Calculated properties

1. LiNbN2 in Pnma: r²SCAN+rVV10 net magnetization 0.00 μB/atom
2. TiPdGe in Pnma: OFR2 net magnetization 0.00 μB/atom
3. LaGaSe2 in P21/m: r²SCAN net magnetization 0.00 μB/atom
4. Al2MoO6 in P42/mnm: HSE net magnetization 0.00 μB/atom
5. As2TeSe6 in C2/m: r²SCAN+rVV10 net magnetization 0.00 μB/atom
6. calcite-type magnesium carbonate: r²SCAN+U net magnetization 0.00 μB/atom
7. In7GaO12 in C2/c: r²SCAN net magnetization 0.00 μB/atom
8. Gd3GaO6 in Cmc21: r²SCAN+rVV10 (remark: the magnetic order is undecided) net magnetization 0.00 μB/atom
9. Mg8Hg7ZnO16 in C2/m: B3LYP net magnetization 0.00 μB/atom
10. Mg2Al2Po5 in P-3m1: r²SCAN net magnetization 0.00 μB/atom
11. SnMoO2 in C2/m: HSE06+D3 net magnetization 0.00 μB/atom
12. Sc3GeS2 in Immm: r²SCAN net magnetization 0.00 μB/atom
13. HfZr4N4 in C2/m: r²SCAN net magnetization 0.00 μB/atom
14. La4Ir in I41/amd: r²SCAN (remark: the magnetic order is undecided) net magnetization 0.16 μB/atom
15. AcNb4O6 in P4/mmm: r²SCAN net magnetization 0.00 μB/atom
16. MgHf3N in Cmcm: r²SCAN net magnetization 0.00 μB/atom